{"compound": "Al2InB3N6", "space_group": "P31m", "method": "DFT-PBEsol", "bulk modulus K [GPa]": 227}
{"compound": "InAlAsSb", "space_group": "Pmm2", "system": "neutral Al self-interstitial (Alᵢ), 32-atom cell, from the pure elements", "method": "DFT-PBE", "remark": "doubtful", "E_form [eV]": 2.08}
{"compound": "1T-platinum diselenide", "space_group": "P3̄m1", "system": "under -2% of biaxial strain in the (0001) plane", "method": "GFN1-xTB (tight binding)", "electronic density of states near the Fermi level (within about 0.4 eV) [states/eV per atom]": 0.434}
{"compound": "CdMg₂ZnO₄", "space_group": "Pm", "method": "HSE06@PBE", "calculated largest gap near EF [eV]": 2.974, "calculated E_LUMO − E_HOMO [eV]": 2.974}
{"compound": "zinc-blende GaSb", "space_group": "F-43m", "system": "(110) surface, 4.3 Å film", "method": "DFT-PBEsol", "nearest-neighbor distance averaged over all atoms [Å]": 2.605, "slab thickness between the outermost nuclei [Å]": 2.748, "shortest interatomic distance [Å]": 2.605}
{"compound": "Cu₂InAlO₄", "space_group": "P3̄m1", "system": "(101̄0) surface plane, 5.3 Å film", "method": "DFT (LDA)", "valence band maximum below the vacuum level [eV]": 5.41}
{"compound": "NaNCO", "space_group": "R3m", "system": "Li replacing Na (Li_Na), 1 in 8", "method": "DFT (LDA)", "unit cell dimension a [Å]": 3.432, "length of lattice vector c [Å]": 14.85, "average distance from the dopant site to its 6 nearest neighbors [Å]": 2.227, "ΔV/V (per-atom volumes) [%]": -3.001}
{"compound": "Si₂CGe", "space_group": "R3m", "system": "(112̄0) surface plane, 5.3 Å film", "method": "DFT-PBE", "electronic density of states near the Fermi level (within about 0.2 eV) [states/eV per atom]": 0.488}